Computed values

Task: estimate the PET-OMat-S (machine-learned potential) result for substitutional germanium on the carbon site (site 3 of 7) in C7 Hf4 Nb2 Ti1 (Imm2) (1 in 14).
Answer: substitution energy E$_{sub}$ 2.73 eV

Q: What does r2SCAN meta-GGA give for the neutral magnesium vacancy in Al1 Mg1 Pt1 (Pnma) (24-atom cell)?
A: The average DOS within approximately ±0.4 eV of the Fermi level is 0.346 states/eV per atom.

Task: estimate the DFT (PBEsol) result for the (100) Rh2 Ti2 Y1 surface (I4/mmm) (6.3 Å film).
Answer: average DOS within approximately ±0.2 eV of the Fermi level 1.254 states/eV per atom

Q: What does r2SCAN meta-GGA give for Au1 La4 Pt3 (Pmm2)?
A: The lattice parameter a is 4.004 Å, the length of lattice vector b is 4.627 Å and the c-axis length is 11.18 Å.